DFT results

formula  space group  method  result
Mn2Al  I4/mmm  r²SCAN  mean atoms-in-molecules (AIM) charge on Mn -0.27 e; mean atoms-in-molecules (AIM) charge on Al 0.54 e
HgAu$_{2}$F$_{8}$  P4/mcc  r²SCAN  electron effective mass m$_{n}$* (density of states) 1.4 m₀; effective density of states in the conduction band at 300 K 4.3e+19 per cm³; energy of the next conduction band above the lowest one 0.62 eV; effective hole mass 3.5 m₀; m*$_{DOS}$,h 6.7 m₀; 300 K effective density of valence-band states N$_{V}$ 4.4e+20 per cm³
C$_{8}$H$_{10}$MnN$_{12}$  P-1  HSE  theoretical bandgap 2.48 eV
Cs₂KAlCl₆  Fm3̄m  r²SCAN+SOC  split-off energy Δ$_{so}$ 0.066 eV; magnitude of the valence-band spin splitting 0.00 meV; valence-band spin-splitting strength α$_{v}$ 0.00 eV Å; conduction-band spin splitting 0.00 meV; linear spin-splitting coefficient of the conduction band 0.00 eV Å